| compound | case | functional | result |
|---|---|---|---|
| Σ9 (221) symmetric tilt grain boundary about the [1-10] axis in fcc Cu | 80-site bicrystal, 5.1 Å wide at its narrowest, GBs every 12 Å, 450 eV basis cutoff, strained along the GB normal at 0 K with lateral lattice constants fixed, ε = 0 at the pristine bicrystal length, positive = tensile | r²SCAN | tensile stress at 12% strain 12.2 GPa; tensile stress at 15% strain 13.1 GPa |
| perfect crystal of hcp Ru | uniaxial tensile strain perpendicular to (21-30) at 0 K, no Poisson contraction or shear, minimal cell precluding slip, positive in tension | r²SCAN | tensile stress at 18% strain 46.0 GPa; tensile stress at 19.5% strain 46.1 GPa; tensile stress at 20.25% strain 46.0 GPa; tensile stress at 21% strain 45.8 GPa; tensile stress at 24% strain 44.5 GPa; tensile stress at 27% strain 42.9 GPa |
| the Σ3 (111)[1-10] symmetric tilt grain boundary in fcc Au | pulled along its normal at 0 K with the lateral lattice held, 12-site bicrystal 2.9 Å across at its narrowest with boundaries 14 Å apart, 450 eV cutoff, strain counted from the clean bicrystal's length, tension positive | r²SCAN | tensile stress at 0% strain -0.5 GPa; tensile stress at 3% strain 4.6 GPa; tensile stress at 6% strain 8.1 GPa; tensile stress at 9% strain 10.6 GPa |